Relaxed structures from a DFT study of the ligand transfer F* + Sn(CH3)4 → CH3* + SnF(CH3)3, which hands CH3 to a top Si atom (originally bonded to 3 O and 1 F) on α-cristobalite SiO2(101) with 4.9 F per nm²

They can include metastable forms and reference structures, such as a clean host or a free molecule. Learned potentials proposed many of the starting structures, and made any amorphous part.

A slab (C4F8H20O56Si32Sn), relaxed in r2SCAN+rVV10 with the first 40 atoms held:
121
Lattice="12.8567 0 0 -2.0524 12.6918 0 0 0 25" pbc="T T F"
H 7.08 2.814 6
H 3.353 5.987 6
H -0.375 9.16 6
H 8.755 12.333 6
H 1.73 0.184 6.474
H 10.859 3.357 6.474
H 7.132 6.53 6.474
H 3.405 9.703 6.474
O 5.86 1.102 7.332
O 2.133 4.275 7.332
O 11.262 7.448 7.332
O 7.535 10.621 7.332
Si 6.589 2.542 7.355
Si 2.862 5.715 7.355
Si -0.866 8.888 7.355
Si 8.264 12.061 7.355
Si 2.254 0.295 7.843
O 9.267 0.518 7.774
Si 11.383 3.467 7.843
O 5.539 3.691 7.774
Si 7.656 6.64 7.843
O 1.812 6.864 7.774
Si 3.929 9.813 7.843
O 10.941 10.037 7.774
O 0 2.816 7.898
O 9.129 5.989 7.898
O 5.402 9.162 7.898
O 1.675 12.335 7.898
Si 5.232 0.017 8.345
O 2.383 1.84 8.29
Si 1.505 3.19 8.345
O 11.512 5.013 8.29
Si 10.634 6.363 8.345
O 7.785 8.186 8.29
Si 6.907 9.536 8.345
O 4.058 11.358 8.29
O 7.806 2.577 8.414
O 4.078 5.75 8.414
O 0.351 8.923 8.414
O 9.481 12.096 8.414
Si 9.103 1.718 8.845
Si 5.378 4.893 8.843
Si 1.649 8.064 8.846
Si 10.779 11.238 8.845
O 10.407 2.673 8.865
O 6.681 5.848 8.865
O 2.953 9.019 8.865
O -0.774 12.192 8.865
O 5.267 0.646 9.832
O 1.535 3.817 9.835
O 10.664 6.991 9.834
O 6.93 10.161 9.836
O 8.901 1.119 10.328
O 5.182 4.303 10.328
O 1.446 7.471 10.331
O 10.578 10.642 10.329
Si 4.709 0.359 11.318
O 0.229 2.102 11.306
Si 0.977 3.534 11.322
O 9.372 5.277 11.317
Si 10.114 6.712 11.325
O 5.652 8.442 11.329
Si 6.384 9.884 11.329
O 1.927 11.609 11.303
O 3.648 1.503 11.723
O -0.064 4.692 11.738
O 9.069 7.868 11.742
O 5.337 11.036 11.749
Si 9.511 1.268 11.819
Si 5.785 4.442 11.821
Si 2.057 7.616 11.822
Si -1.665 10.795 11.817
O 10.98 0.604 11.887
O 7.26 3.792 11.896
O 3.528 6.956 11.881
O -0.194 10.134 11.882
O 9.661 2.823 12.229
O 2.203 9.167 12.245
O -1.521 12.348 12.234
Si 12.487 0.986 12.301
Si 8.772 4.158 12.308
O 5.917 5.991 12.265
Si 5.031 7.332 12.317
Si 1.314 10.505 12.302
O 5.918 0.403 12.384
O 2.187 3.559 12.388
O 11.328 6.748 12.386
O 7.604 9.927 12.383
O 8.526 0.5 12.832
Si 3.494 2.708 12.787
O 4.798 3.644 12.806
Si -0.225 5.898 12.801
O 1.077 6.84 12.834
Si 8.909 9.079 12.799
O 10.211 10.021 12.831
Si 5.171 12.25 12.805
F 12.526 1.559 13.765
F 8.827 4.719 13.775
F 5.051 7.91 13.779
F 1.35 11.085 13.762
F 3.296 2.106 14.221
F -0.435 5.313 14.238
F 8.706 8.503 14.24
F 4.963 11.67 14.244
H 6.684 2.868 14.486
H 3.721 5.374 14.501
H 7.076 6.375 14.906
C 6.403 2.748 15.531
H 5.668 1.946 15.605
C 3.667 5.117 15.559
H 2.96 4.297 15.687
C 6.971 6.204 15.975
H 7.289 2.465 16.1
H 3.292 5.986 16.101
Sn 5.607 4.584 16.352
H 7.956 5.975 16.381
H 6.601 7.12 16.435
C 5.382 4.298 18.474
H 4.634 3.531 18.675
H 6.328 3.986 18.917
H 5.065 5.226 18.949

A slab (C4F8H20O56Si32Sn), relaxed in r2SCAN+rVV10 with the first 40 atoms held:
121
Lattice="12.8567 0 0 -2.0524 12.6918 0 0 0 25" pbc="T T F"
H 7.08 2.814 6
H 3.353 5.987 6
H -0.375 9.16 6
H 8.755 12.333 6
H 1.73 0.184 6.474
H 10.859 3.357 6.474
H 7.132 6.53 6.474
H 3.405 9.703 6.474
O 5.86 1.102 7.332
O 2.133 4.275 7.332
O 11.262 7.448 7.332
O 7.535 10.621 7.332
Si 6.589 2.542 7.355
Si 2.862 5.715 7.355
Si -0.866 8.888 7.355
Si 8.264 12.061 7.355
Si 2.254 0.295 7.843
O 9.267 0.518 7.774
Si 11.383 3.467 7.843
O 5.539 3.691 7.774
Si 7.656 6.64 7.843
O 1.812 6.864 7.774
Si 3.929 9.813 7.843
O 10.941 10.037 7.774
O 0 2.816 7.898
O 9.129 5.989 7.898
O 5.402 9.162 7.898
O 1.675 12.335 7.898
Si 5.232 0.017 8.345
O 2.383 1.84 8.29
Si 1.505 3.19 8.345
O 11.512 5.013 8.29
Si 10.634 6.363 8.345
O 7.785 8.186 8.29
Si 6.907 9.536 8.345
O 4.058 11.358 8.29
O 7.806 2.577 8.414
O 4.078 5.75 8.414
O 0.351 8.923 8.414
O 9.481 12.096 8.414
Si 9.104 1.719 8.845
Si 5.378 4.893 8.845
Si 1.649 8.065 8.846
Si 10.779 11.237 8.845
O 10.408 2.673 8.865
O 6.68 5.849 8.865
O 2.953 9.02 8.865
O -0.774 12.192 8.866
O 5.259 0.645 9.835
O 1.531 3.816 9.835
O 10.667 6.995 9.832
O 6.931 10.159 9.836
O 8.899 1.122 10.329
O 5.19 4.298 10.33
O 1.448 7.473 10.331
O 10.574 10.643 10.33
Si 4.697 0.36 11.32
O 0.215 2.1 11.301
Si 0.962 3.533 11.318
O 9.348 5.276 11.28
Si 10.095 6.709 11.313
O 5.622 8.452 11.322
Si 6.372 9.884 11.324
O 1.909 11.613 11.304
O 3.641 1.506 11.734
O -0.078 4.693 11.73
O 9.052 7.868 11.724
O 5.333 11.048 11.733
Si 9.502 1.278 11.822
Si 5.781 4.449 11.829
Si 2.043 7.621 11.828
Si -1.679 10.792 11.823
O 10.968 0.608 11.901
O 7.251 3.794 11.927
O 3.513 6.961 11.905
O -0.209 10.134 11.895
O 9.656 2.833 12.228
O 2.191 9.173 12.249
O -1.537 12.346 12.24
Si 12.478 0.989 12.305
Si 8.77 4.172 12.303
O 5.913 6.002 12.251
Si 5.021 7.338 12.319
Si 1.301 10.509 12.307
O 5.904 0.401 12.388
O 2.168 3.556 12.388
O 11.295 6.732 12.39
O 7.584 9.918 12.388
O 8.51 0.515 12.833
Si 3.482 2.718 12.789
O 4.779 3.663 12.809
Si -0.246 5.896 12.796
O 1.042 6.855 12.824
Si 8.891 9.069 12.792
O 10.191 10.015 12.829
Si 5.164 12.252 12.797
F 12.528 1.568 13.765
F 8.871 4.766 13.754
F 5.077 7.914 13.782
F 1.342 11.094 13.766
F 3.297 2.143 14.236
F -0.445 5.304 14.232
F 8.689 8.475 14.227
F 4.962 11.664 14.234
H 3.171 5.294 14.297
H 6.178 3.348 15.064
H 6.551 5.085 15.072
C 3.032 5.628 15.325
H 3.203 6.705 15.361
H 1.999 5.429 15.611
C 6.263 4.235 15.692
H 7.051 4.069 16.427
Sn 4.39 4.637 16.683
H 4.091 1.949 17.048
H 2.495 2.707 17.06
C 3.522 2.804 17.41
H 5.29 6.867 17.97
C 4.767 5.978 18.324
H 3.525 2.794 18.5
H 3.83 6.286 18.787
H 5.384 5.49 19.079

A slab (CF7H11O56Si32), relaxed in r2SCAN+rVV10 with the first 40 atoms held:
107
Lattice="12.8567 0 0 -2.0524 12.6918 0 0 0 25" pbc="T T F"
H 7.08 2.814 6
H 3.353 5.987 6
H -0.375 9.16 6
H 8.755 12.333 6
H 1.73 0.184 6.474
H 10.859 3.357 6.474
H 7.132 6.53 6.474
H 3.405 9.703 6.474
O 5.86 1.102 7.332
O 2.133 4.275 7.332
O 11.262 7.448 7.332
O 7.535 10.621 7.332
Si 6.589 2.542 7.355
Si 2.862 5.715 7.355
Si -0.866 8.888 7.355
Si 8.264 12.061 7.355
Si 2.254 0.295 7.843
O 9.267 0.518 7.774
Si 11.383 3.467 7.843
O 5.539 3.691 7.774
Si 7.656 6.64 7.843
O 1.812 6.864 7.774
Si 3.929 9.813 7.843
O 10.941 10.037 7.774
O 0 2.816 7.898
O 9.129 5.989 7.898
O 5.402 9.162 7.898
O 1.675 12.335 7.898
Si 5.232 0.017 8.345
O 2.383 1.84 8.29
Si 1.505 3.19 8.345
O 11.512 5.013 8.29
Si 10.634 6.363 8.345
O 7.785 8.186 8.29
Si 6.907 9.536 8.345
O 4.058 11.358 8.29
O 7.806 2.577 8.414
O 4.078 5.75 8.414
O 0.351 8.923 8.414
O 9.481 12.096 8.414
Si 9.104 1.719 8.844
Si 5.375 4.89 8.847
Si 1.65 8.065 8.845
Si 10.779 11.239 8.844
O 10.407 2.674 8.866
O 6.68 5.846 8.864
O 2.953 9.02 8.865
O -0.774 12.192 8.866
O 5.267 0.649 9.831
O 1.538 3.817 9.833
O 10.664 6.989 9.835
O 6.935 10.163 9.835
O 8.905 1.124 10.33
O 5.169 4.294 10.329
O 1.449 7.478 10.334
O 10.572 10.648 10.331
Si 4.686 0.393 11.314
O 0.213 2.128 11.315
Si 0.985 3.552 11.325
O 9.333 5.296 11.315
Si 10.095 6.721 11.321
O 5.623 8.464 11.323
Si 6.372 9.895 11.322
O 1.891 11.645 11.3
O 3.653 1.553 11.716
O -0.06 4.723 11.713
O 9.063 7.894 11.721
O 5.333 11.061 11.724
Si 9.499 1.291 11.824
Si 5.757 4.445 11.828
Si 2.046 7.641 11.828
Si -1.681 10.809 11.821
O 10.967 0.628 11.917
O 7.232 3.788 11.903
O 3.513 6.978 11.916
O -0.212 10.146 11.9
O 9.643 2.847 12.231
O 5.915 6.006 12.227
O 2.192 9.197 12.238
O -1.534 12.365 12.232
Si 12.481 1.008 12.306
Si 8.739 4.175 12.306
Si 5.029 7.341 12.314
Si 1.298 10.532 12.297
O 5.893 0.408 12.39
O 2.177 3.579 12.401
O 11.3 6.747 12.394
O 7.582 9.934 12.39
O 8.503 0.526 12.832
O 4.774 3.687 12.843
Si -0.236 5.913 12.787
O 1.048 6.881 12.836
Si 8.893 9.09 12.791
O 10.188 10.043 12.836
Si 5.157 12.263 12.787
Si 3.475 2.707 12.865
F 12.543 1.565 13.778
F 8.788 4.739 13.774
F 5.087 7.903 13.782
F 1.341 11.114 13.761
F -0.427 5.309 14.222
F 8.694 8.492 14.226
F 4.956 11.673 14.226
H 2.401 1.298 14.543
C 3.246 1.989 14.529
H 4.137 1.437 14.835
H 3.057 2.768 15.269
